monoclinic Ti₂GeO₆ (#5); LDA (remark: doubtful: it includes the strain energy of another functional's geometry); mixing energy relative to GeO₂ and TiO₂ in the P3221 structure 2.755 meV atom⁻¹